DFT results

| formula | space group | system | method | remark | result |
|---|---|---|---|---|---|
| AlVBO₄ | Imma | - | r²SCAN | - | largest atomic moment 1.83 μB; magnetisation 0.00 T; lead of parallel spins over the best other order -341 meV per magnetic atom |
| ZrSn₂O₆ | P3̄1m | - | HSE06 | - | calculated least direct gap 5.02 eV |
| CaMnFeNbN₄ | P4̄2₁m | - | r²SCAN | - | bulk modulus 129 GPa |
| Ba₂CuCoN₂ | P2₁/c | - | r²SCAN | - | energy of formation -0.5 eV/atom |
| W2PoO8 | Fd-3m | - | HSE06 | - | calculated band gap 5.1 eV |
| Mn3NiSi4 | P21 | double counting: fixed, bands: r2scan, kelvin: 600 | r²SCAN+DMFT at 600 K with a fixed double counting, paramagnetic | - | paramagnet's gap by DMFT 0.0 eV |
| CoO | P4₂/mnm | - | r²SCAN linear response | - | magnon bandwidth by linear response 42 meV; mean-field Néel temperature by linear response 147 K |
| MnNi₂ | I4/mmm | compare: mixture | PBEsol against the same mixture relaxed again | - | energy in PBEsol above the mixture of its competing phases 28 meV per atom |
| SrRu₂SiBi₂ | P1 | - | r²SCAN | - | volume 24 Å³/atom |
| Be₂AsN₃ | Cmc2₁ | - | r²SCAN+rVV10 | - | calculated band gap 4.2 eV |
| LaTiAs2 | P2/m | - | r²SCAN+rVV10 | the magnetic order is undecided | largest atomic moment 0.35 μB; magnetisation 0.03 T; size of the spin polarisation at Fermi level 40 %; lead of parallel spins over the best other order 0.0 meV per magnetic atom |
| Fe₂Co₃Si | P3̄m1 | - | r²SCAN | - | density 7.85 g/cm³; energy above competing phases 15 meV/atom; cohesive energy 5.03 eV/atom; states at Fermi level 0.22 per eV per atom |